First-principles data

Compound, Symmetry, Case, Theory, Remark, Result
sapphire (aluminum oxide), -, "complex formed by substitutional C on the O site and substitutional Zn on the Al site, charge -1, spin 1, about C1 symmetry", DFT-HSE06, such values missed their lab check; not corrected for spin contamination, ZFS parameter D (spin-spin only) 20312 MHz; absolute value of the rhombic ZFS parameter E (spin-spin part) 192 MHz
wurtzite CdS, P63mc, Br on S's site, DD-RSH-CAM, this method missed its lab check, highest stable defect charge state 1 e; minimum stable charge q_min 0.00 e
a-In–Ga–Zn–O with cation ratio In:Ga:Zn = 1:3:2, -, "O atom (bonded to 2 Ga and 1 Zn; 2.48 Å from the defect) at interstitial H (charge -1; as H on metal; nearest metals Zn at 1.6 Å, Ga at 1.9 Å, Ga at 2.7 Å, Zn at 2.7 Å and Zn at 3.6 Å)", DFT-r2SCAN, "not checked against measurements; a learned potential made the glass; usually not the lowest form at this charge; without the cell's charged background, about 0.2 eV higher per unit of positive charge; with the core hole its sign may differ", "O 1s BE shift (initial state only) vs. mean O BE of the defect-free film -0.33 eV; O 1s BE shift (initial state only, same atom, defective minus pristine) -0.19 eV"
interstitial molecular O2 in amorphous In-Ga-Zn-O with In:Ga:Zn of 3:1:1, -, mean over sites beside voids, DFT-HSE06, "a learned potential made the glass; not checked against measurements, and a related check on crystals missed", effective correlation energy U 0.21 eV
monoclinic zirconium dioxide, P21/c, "complex formed by substitutional Cl on the O site and substitutional N on the O site, charge -1, spin 1/2, on the O site with 4 Zr at a mean 2.21 Å and the O site with 3 Zr at a mean 2.09 Å, about C1 symmetry, nucleus: Zr with 7 O at 2.04 to 2.31 Å, 3.27 Å from the atom with the most spin", PBEsol on HSE06 geometries, -, net unpaired spin inside the atomic Voronoi polyhedron 0.027 electrons
isolated Al adatom at an Ti-alloyed B-type step edge on Al(111) (Ti in alternate edge sites), -, -, transition-state theory on RPBE with PBEsol's prefactor, "the same calculation in r2SCAN+rVV10 missed its lab check on barriers; the slab's magnetism may be an artefact; the added element's arrangement is assumed; the prefactor is assumed, and may be tenfold off", "jump rate per path parallel to the step at its foot, 25 °C 4.5e+06 s⁻¹; jump rate per path parallel to the step at its foot, 100 °C 6.6e+07 s⁻¹; jump rate per path parallel to the step at its foot, 250 °C 1.4e+09 s⁻¹; jump rate per path parallel to the step at its foot, 400 °C 7.7e+09 s⁻¹"
aluminum nitride (AlN), -, "complex formed by substitutional Si on the Al site and substitutional Zn on the Al site, charge +1, spin 1/2, about C1 symmetry, nucleus: N with 3 Al at 1.85 to 1.89 Å and 1 Zn at 1.95 Å, 3.28 Å from the atom with the most spin", r2SCAN on HSE06 geometries, -, e²Qq/h (¹⁴N) 1.20 MHz; net unpaired spin inside the atomic Voronoi polyhedron 0.078 electrons
solid Hf2(thd)2(OiPr)6, -, "molecular crystal, space group P-1, 1 formula unit per primitive cell, an ordered model of a disordered crystal", PBE0-D4//rev-vdW-DF2, "the same calculation in rev-vdW-DF2 missed its lab check on differences between like compounds; melting and decomposition are ignored; this method overstates metal-organics' vapor pressures, on average over tenfold; a very soft mode may overstate the entropy and pressure", log10(p_vap/Pa) at 25 °C -5.5; log10(p_vap/Pa) at 200 °C 4.4; log10(p_vap/Pa) at 250 °C 6.0; log10(p_vap/Pa) at 300 °C 7.4; subl. temp. (VP = 1 mmHg) 416 K
β-Si3N4(0001) with 6.0 × 10^14 cm⁻² NH2 and 6.0 × 10^14 cm⁻² NH, -, "etch step (*N)2(*NH)SiF + HF(g) + H2O(g) → (*N)(*NH)SiF2 + *NH + H2O(g) (HF breaking the Si-N back bond (to *N), with H2O as the proton's relay), 1.50 nm² cell", HSE06-D3(BJ)//r2SCAN+rVV10, r2SCAN+rVV10 missed its lab check on barriers; a barrierless path may exist; a better way to the gas may need less; a higher saddle may lie on the way; the saddle covers only a later part of the step, "highest overall barrier between any state and a later state, with the desorption step counted 1.52 eV"
magnesium oxide (MgO), -, "complex formed by substitutional N on the O site and a vacant Mg site, charge 0, spin 1/2, about Cs symmetry, nucleus: Mg with 5 O at 2.03 to 2.16 Å and 1 N at 2.21 Å, 2.21 Å from the atom with the most spin, mean of 2 alike", DD-PBE0 on HSE06 geometries, this charge is never the stable one; the isotropic part lacks core polarization, isotropic hyperfine constant a(²⁵Mg) 2.87 MHz; anisotropic ²⁵Mg hyperfine coupling constant b (A∥ = a + 2b) -0.14 MHz
rhombohedral LAO, R-3c, "complex formed by substitutional N on the O site and H at an interstitial site, charge 0, C1 symmetry, local vibrational mode: the 2nd highest of 2, a bend or wag of H across its bond to N", RPBE at r2SCAN's lattice, -, harmonic frequency ω 1008 1/cm
monoclinic hafnia, -, "complex formed by substitutional La on the Hf site and substitutional W on the Hf site, charge 0, spin 1/2, about C1 symmetry, nucleus: O with 1 W at 1.94 Å and 2 Hf at 2.16 to 2.17 Å, 1.94 Å from the atom with the most spin", PBEsol on HSE06 geometries, -, isotropic hyperfine parameter a for ¹⁷O 3.18 MHz; electron–nuclear dipolar coupling constant T for ¹⁷O (A∥ = A_iso + 2T) -5.22 MHz; ¹⁷O quadrupole coupling constant -2.50 MHz; net unpaired spin inside the atomic Voronoi polyhedron 0.038 electrons
zinc oxide (ZnO), -, "substitutional Te on the O site, net spin 0 μB at charge +2 and 1 μB at charge +1", HISS + one-dimensional multiphonon theory with HSE06 coupling, "a lower electronic state was found; one vibration describes it poorly; the carrier changes its orbital on the way; such values missed their lab check badly, and real capture can be far faster", "direct non-radiative multiphonon capture cross-section for holes at 300 K, defect initially in charge state +1 1e-20 cm²"
H_i point defect near the interface of a-HfO2 on a-In2O3, -, "0.6 Å into the amorphous In2O3 from interface 1, bonded to 1 O at charge +1, bonded to 2 Hf + 1 In at charge -1", DFT-HSE06, one site in one model; shallow levels aren't counted; its depth differs with its charge, charge state stable throughout the band gap of amorphous In2O3 1 e
α-cristobalite SiO2(101) surface with 4.9 single silanol groups per nm², -, "band of the antisymmetric C-H stretch of CH3 bonded to C (4 modes per cell) at the reacting site after the step O-H* + Ru(EtCp)(dmpd) → O-Ru(dmpd)* + EtCpH (dmpd = 2,4-dimethylpentadienyl), 1.6 nm² cell", DFT-PBEsol, not checked against measurements; the product may have lower forms, IR band intensity per simulation cell (electric field along the surface normal) 7.2 km/mol
cubic diamond (carbon), -, "substitutional Ag impurity, charge 0, spin 3/2, about Td symmetry, nucleus: C with 4 C at 1.49 to 1.56 Å, 2.58 Å from the atom with the most spin, mean of 12 alike", r2SCAN on HSE06 geometries, in a test radical the isotropic part was over 25% off the all-electron value, A_iso(¹³C) -5.24 MHz; dipolar ¹³C hyperfine coupling constant T (A∥ = a_iso + 2T) 0.58 MHz
"substitutional nitrogen (N_O) near the interface in an amorphous Al2O3-on-InGa3Zn2O8 stack, both layers amorphous", -, "6.3 Å into the amorphous InGa3Zn2O8 from interface 1, at a site bonded to 1 Ga + 2 In + 1 Zn, Fermi level at the VBM of amorphous InGa3Zn2O8, against N2 molecules and O2 molecules", HISS, one site in one model; includes a wider rearrangement of the stack; its depth differs with its charge; not checked against measurements, E_form(q = +2) -0.68 eV
bare Rh(111) substrate, -, "ordered monolayer of the amine C4H11N (R-NH2 → RNH2*, R = butyl), 5.36 molecules per nm², 1 per cell", rev-vdW-DF2, this kind of calculation missed its lab check; such changes were mostly too negative, work function shift relative to the uncoated surface -3.37 eV
gallium nitride (GaN), -, "complex formed by substitutional Mn on the Ga site and substitutional Sc on the Ga site, charge 0, spin 2, about Cs symmetry, nucleus: Mn with 4 N at 1.92 to 2.04 Å, part of the defect and with the most spin", r2SCAN on HSE06 geometries, -, net unpaired spin inside the atomic Voronoi polyhedron 3.688 electrons
monoclinic gallium(III) oxide, -, "N at an interstitial site, neutral, 1 unpaired electron, 1e20 defects/cm³, averaged over directions", r2SCAN + T-matrix and Boltzmann transport, this method missed its lab check; leaves out scattering by the defect's spin or reorientation, lattice thermal conductivity at 300 K with defect scattering from force-constant changes only (defect mass neglected) 16.6 W m⁻¹ K⁻¹
bare SnO2(110) in the rutile structure, -, "ordered monolayer of the sulfonic acid C12H26O3S (R-SO3H → RSO3* + H*, R = dodecyl, H* on a surface anion), 3.11 molecules per nm², 2 per cell", rev-vdW-DF2, this kind of calculation missed its lab check; sensitive to the slab's thickness; such tilts were far too large, average angle between the molecular tails and the surface normal 56.5 °
Cu2Al3, P-3m1, "C at an interstitial site, having pushed one Cu off its site", LAK + defect scattering theory, "not checked against measurements; less reliable, as a host atom has left its site", "Δρ_0,avg/c in the dilute limit 39.1 μΩ cm per at.%"
hafnium carbide (HfC), Fm-3m, "substitutional Ag on the C site, rich limits set by the pure elements or spontaneous vacancies, ignoring other compounds", RPBE on r2SCAN geometries, not checked against measurements, "Ag impurity formation energy in the Hf-rich limit, referenced to bulk Ag 3.91 eV; Ag impurity formation energy in the C-rich limit, referenced to bulk Ag 5.03 eV"
model 3 of a 4H-SiC slab with SiO2-covered polar surfaces, -, "Si dangling bond (backed by three C) with P in place of the Si (charge 0; 0.5 Å into the 4H-SiC from the interface at the Si face (0001) of 4H-SiC; nearest its centre are P at 0.0 Å, C at 1.9 Å and C at 1.9 Å) in a stack", PBEsol on HSE06 geometries, atoms' shifts narrowly missed their lab check; one small model of the interface, "change in C 1s binding energy on introducing the defect (initial-state model, 3-atom average at 1.9 Å from the defect centre) 0.43 eV; change in Si 2p binding energy on introducing the defect (initial-state model, 2-atom average at 3.0 Å from the defect centre) 0.05 eV; change in Si 2p binding energy on introducing the defect (initial-state model, 2-atom average at 3.1 Å from the defect centre) 0.05 eV; defect-induced initial-state Si 2p binding-energy shift averaged over 3 atoms 3.2 Å from the defect center (lower-valued of 2 site types at that distance) -0.05 eV; initial-state contribution to the defect-induced Si 2p binding-energy shift ΔE_B of an individual atom 3.2 Å from the defect center (algebraically higher of 2 distinct shifts at that distance) 0.07 eV; defect-induced initial-state O 1s core-level shift for one atom 3.2 Å from the defect center 0.00 eV"